{"formula": "ordered Sn0.125Si0.875", "sg": "P-43m", "case": "point defect Ga_Sn, 1 in every 4 substituted", "xc": "PBE", "energy of substitution [eV]": -0.1}
{"formula": "ordered Hf0.5Ti0.5Cl4", "sg": "P2", "case": "point defect Nb_Ti, 1 in every 4 substituted", "xc": "PET-OMat-S+D3(BJ) (machine-learned potential)", "energy of substitution [eV]": 1.8}
{"formula": "MgKAs", "sg": "P4/nmm", "case": "point defect Al_Mg, 1 in every 8 substituted", "xc": "PET-OMat-S+D3(BJ) (machine-learned potential)", "energy of substitution [eV]": 1.1}
{"formula": "WTeO6", "sg": "R-3", "case": "point defect Mo_W, +1% biaxial strain in the (0001) plane (indexed on the ordered cell), 1 in 4", "xc": "r²SCAN+rVV10", "remark": "doubtful: it includes the strain energy of another functional's geometry", "energy of substitution [eV]": 1.1}
{"formula": "GeSi2", "sg": "P3m1", "case": "point defect As_Si (next to 4 Si), 1 in every 16 substituted", "xc": "PBEsol", "energy of substitution [eV]": 0.5}
{"formula": "EuCsSi4", "sg": "Pmmm", "case": "point defect Sn_Si (8-fold site), 1 in every 16 substituted", "xc": "PBEsol", "energy of substitution [eV]": -0.2}
{"formula": "PtRhO4", "sg": "Cmmm", "case": "point defect In_Rh, 1 in every 4 substituted", "xc": "optB88-vdW", "energy of substitution [eV]": -0.8}
{"formula": "WNbS2Se2", "sg": "P-6m2", "case": "point defect Sb_Nb, 1 in every 4 substituted", "xc": "PBE+D3(BJ)", "energy of substitution [eV]": 3.9}
{"formula": "ordered Hf0.75Ti0.25C", "sg": "Pm-3m", "case": "point defect Si_C (next to 4 Hf and 2 Ti), 1 in every 16 substituted", "xc": "r2SCAN", "energy of substitution [eV]": 3.1}
{"formula": "2H-carborundum", "case": "point defect Sb_C, 1 in every 24 substituted", "xc": "SevenNet-l3i5 (machine-learned potential)", "energy of substitution [eV]": 5.0}
{"formula": "LiC", "sg": "Immm", "case": "point defect Mg_Li, -1% (001) epitaxial strain, dopant fraction 1/32", "xc": "PBEsol", "remark": "doubtful: it includes the strain energy of another functional's geometry", "energy of substitution [eV]": 0.9}
{"formula": "SrGaAl2As", "sg": "P3m1", "case": "Si substituting for Ga, 1 in 6", "xc": "PBEsol", "energy of substitution [eV]": -0.3}
{"formula": "SnCuO2", "sg": "P4mm", "case": "point defect Sb_Cu, 1 in every 8 substituted", "xc": "PET-OMat-S (machine-learned potential)", "remark": "doubtful: it includes the strain energy of another functional's geometry", "energy of substitution [eV]": -2.0}
{"formula": "CuSn3O4", "sg": "P4mm", "case": "point defect Ga_Cu, 1 in every 4 substituted", "xc": "SevenNet-l3i5 (machine-learned potential)", "remark": "doubtful: it includes the strain energy of another functional's geometry", "energy of substitution [eV]": -1.5}
{"formula": "ordered Mg0.25Zn0.75Te", "sg": "Pmm2", "case": "point defect Cd_Zn (site 2 of 2), 1 in every 12 substituted", "xc": "PBEsol", "energy of substitution [eV]": 0.1}
{"formula": "ZnHg2Te3", "sg": "C2", "case": "point defect Au_Hg, 1 in every 8 substituted", "xc": "PET-OMat-S (machine-learned potential)", "energy of substitution [eV]": 0.3}
{"formula": "SnHf2Te6", "sg": "P-3m1", "case": "point defect Bi_Sn, 1 in every 4 substituted", "xc": "PBE+D3(BJ)", "energy of substitution [eV]": 0.3}
{"formula": "In2CuCoLi4", "sg": "R3m", "case": "point defect Ni_Li (next to 1 Co, 3 Cu and 4 Li), 1 in every 16 substituted", "xc": "MACE-MPA-0 (machine-learned potential)", "energy of substitution [eV]": 0.5}
{"formula": "gallium monophosphide (GaP)", "sg": "I-4m2", "case": "point defect Zn_Ga, +2.4% (001) epitaxial strain, dopant fraction 1/16", "xc": "PBEsol", "energy of substitution [eV]": 0.8}
{"formula": "InSc2N3", "sg": "I4/mmm", "case": "point defect Si_N (next to 4 In and 2 Sc), 1 in every 15 substituted", "xc": "PBE", "energy of substitution [eV]": 5.1}
{"formula": "kyanite (Al2SiO5)", "case": "point defect Ge_Al (site 3 of 4), 1 in every 8 substituted", "xc": "MACE-MPA-0+D3(BJ) (machine-learned potential)", "energy of substitution [eV]": 4.8}
{"formula": "Pd5MgP", "sg": "P4/mmm", "case": "point defect Li_Mg, 1 in every 4 substituted", "xc": "LDA", "remark": "doubtful: it includes the strain energy of another functional's geometry", "energy of substitution [eV]": 1.3}
{"formula": "InCdSc6", "sg": "P-6m2", "case": "point defect Ta_Sc (site 2 of 2), 1 in every 18 substituted", "xc": "PBE", "remark": "doubtful: it includes the strain energy of another functional's geometry", "energy of substitution [eV]": 1.0}
{"formula": "HfSTe", "sg": "P3m1", "case": "point defect As_Te, 1 in every 9 substituted", "xc": "optB88-vdW", "remark": "doubtful: it includes the strain energy of another functional's geometry", "energy of substitution [eV]": 0.7}
{"formula": "ordered Ge0.125Si0.875", "sg": "R3", "case": "point defect As_Ge, 1 in every 4 substituted", "xc": "MACE-MPA-0 (machine-learned potential)", "energy of substitution [eV]": -0.1}
{"formula": "Co2Zr", "sg": "Fd-3m", "case": "point defect Nb_Zr, 1 in every 8 substituted", "xc": "PBE", "remark": "doubtful: it includes the strain energy of another functional's geometry", "energy of substitution [eV]": 0.6}
{"formula": "WZrC2", "sg": "R-3m", "case": "point defect Nb_Zr, 1 in every 7 substituted", "xc": "PBEsol", "energy of substitution [eV]": 1.1}
{"formula": "MgNaBO3", "sg": "C2/c", "case": "point defect Pb_Na, 1 in every 6 substituted", "xc": "LDA", "remark": "doubtful: it includes the strain energy of another functional's geometry", "energy of substitution [eV]": 4.1}
{"formula": "ordered Si0.25Ge0.75O2", "sg": "C2", "case": "point defect Al_Si, 1 in every 4 substituted", "xc": "r2SCAN", "remark": "doubtful: it includes the strain energy of another functional's geometry", "energy of substitution [eV]": 2.8}
{"formula": "HfZrTi2O8", "sg": "P2", "case": "Nb substituting for Ti (site 2 of 2), 1 in 4", "xc": "r2SCAN", "energy of substitution [eV]": 2.0}
{"formula": "TiZnO2Cl2", "case": "point defect S_Cl (next to 2 Ti) in a sheet, 1 in every 8 substituted", "xc": "MACE-MPA-0 (machine-learned potential)", "energy of substitution [eV]": 1.9}
{"formula": "AlGa3In2As6", "sg": "P3m1", "case": "point defect Mg_Al, 1 in every 4 substituted", "xc": "r2SCAN", "energy of substitution [eV]": 0.5}